Simulation summary

(010)-oriented C4HfNbTi2 surface (Cm, monoclinic), film thickness 4.7 Å by r2SCAN+D3(BJ)-ATM -> surface energy per unit area 4.05 J/m²
(100)-oriented Ga3In surface (I4/mmm, tetragonal), film thickness 8.1 Å by DFT (r2SCAN) -> surface energy per unit area 0.51 J/m²
VCo2Ni (R-3m), (0001) surface, 12.0 Å film by DFT (PBEsol) (remark: doubtful) -> surface energy per unit area 3.15 J/m²
(001)-oriented Hf2MgS4 surface (C2/m, monoclinic), film thickness 16.4 Å by DFT (PBEsol) -> surface energy per unit area 1.69 J/m²
post-perovskite MgGeO3 (Cmcm), (110) surface, 10.8 Å film by DFT (r2SCAN) -> surface energy per unit area 1.77 J/m²
Zr4Ag (I4/m), (101) surface, 10.7 Å film by DFT (PBEsol) -> surface energy per unit area 1.96 J/m²
(10-10)-oriented CdEuSn surface (P63mc, hexagonal), film thickness 16.9 Å by DFT (PBEsol) -> surface energy per unit area 1.11 J/m²
(100)-oriented Te2Y surface (P4/nmm, tetragonal), film thickness 19.7 Å by DFT (PBEsol) -> surface energy per unit area 0.50 J/m²
(110)-oriented HfN4NbZr2 surface (P4/mmm, tetragonal), film thickness 11.2 Å by r2SCAN+D3(BJ)-ATM -> surface energy per unit area 1.74 J/m²
(11-20)-oriented Al3CoCu surface (R3m, rhombohedral), film thickness 6.8 Å by hybrid DFT (HSE06) (remark: doubtful: it includes the strain energy of another functional's geometry) -> surface energy per unit area 1.19 J/m²
TiIr2RhAl4 (R-3m), (11-20) surface, 6.4 Å film by DFT (r2SCAN) (remark: not the ground state) -> surface energy per unit area 1.78 J/m²
ScAu2Zn (Fm-3m), (110) surface, 4.6 Å film by hybrid DFT (HSE06) (remark: doubtful: it includes the strain energy of another functional's geometry) -> surface energy per unit area 1.04 J/m²
(110)-oriented AgSn surface (I4/m, tetragonal), film thickness 22.5 Å by PET-OMat-S (machine-learned potential) -> surface energy per unit area 0.36 J/m²
Co5Ge3 (P63/mcm), (10-11) surface, 3.7 Å film by DFT (PBEsol) -> surface energy per unit area 1.63 J/m²
(111)-oriented NNi6Pd2 surface (Fm-3m, cubic), film thickness 4.2 Å by DFT (r2SCAN) -> surface energy per unit area 1.93 J/m²
(10-10)-oriented Hf2MgPt4Zn surface (R-3m, rhombohedral), film thickness 3.9 Å by hybrid DFT (HSE06) (remark: doubtful: it includes the strain energy of another functional's geometry) -> surface energy per unit area 1.63 J/m²
(110)-oriented Al3CoIrRh surface (P4mm, tetragonal), film thickness 6.2 Å by HSEsol (remark: doubtful: it includes the strain energy of another functional's geometry) -> surface energy per unit area 2.38 J/m²
ScHfAu4 (C2/m), (010) surface, 5.3 Å film by r2SCAN+SOC (remark: doubtful: it includes the strain energy of another functional's geometry) -> surface energy per unit area 1.94 J/m²
(010)-oriented IrSnTe4 surface (C2/m, monoclinic), film thickness 4.1 Å by optB88-vdW (remark: doubtful: it includes the strain energy of another functional's geometry) -> surface energy per unit area 0.61 J/m²
(110)-oriented Al5Ni4Ti surface (P4/mmm, tetragonal), film thickness 8.0 Å by DFT (LDA) (remark: doubtful: it includes the strain energy of another functional's geometry) -> surface energy per unit area 1.99 J/m²
(110)-oriented F6HgPb2 surface (Immm, orthorhombic), film thickness 10.0 Å by hybrid DFT (HSE06) -> surface energy per unit area 0.15 J/m²
CrPd4 (I4/m), (110) surface, 4.3 Å film by DFT (PBEsol) (remark: not the ground state) -> surface energy per unit area 2.09 J/m²
(010)-oriented CoTeY3 surface (P21/m, monoclinic), film thickness 11.6 Å by DFT (r2SCAN) -> surface energy per unit area 1.10 J/m²
(100)-oriented CaGeSr surface (P4/nmm, tetragonal), film thickness 22.0 Å by LAK (remark: doubtful: it includes the strain energy of another functional's geometry) -> surface energy per unit area 0.68 J/m²
(10-10)-oriented CdPb2Se2Te surface (P-3m1, trigonal), film thickness 11.1 Å by DFT (r2SCAN) -> surface energy per unit area 0.36 J/m²
Y4AlSe2 (Cmcm), (110) surface, 7.6 Å film by hybrid DFT (HSE06) (remark: doubtful: it includes the strain energy of another functional's geometry) -> surface energy per unit area 1.05 J/m²
Lu2Pt (Pnma), (010) surface, 4.6 Å film by DFT (r2SCAN) -> surface energy per unit area 0.91 J/m²
(001)-oriented Al6Rh5Ru surface (Immm, orthorhombic), film thickness 6.3 Å by PET-OMat-S (machine-learned potential) -> surface energy per unit area 1.91 J/m²
IrCo2Pt (R-3m), (11-20) surface, 4.0 Å film by SevenNet-0 (machine-learned potential) -> surface energy per unit area 2.47 J/m²
CsSnS3 (P-1), (110) surface, 14.4 Å film by hybrid DFT (HSE06) -> surface energy per unit area 0.14 J/m²
(110)-oriented At4Ba4Pb surface (C2/m, monoclinic), film thickness 9.6 Å by hybrid DFT (HSE06) -> surface energy per unit area 0.33 J/m²
V3WAl2C2 (P3m1), (11-20) surface, 7.3 Å film by DFT (PBEsol) -> surface energy per unit area 3.11 J/m²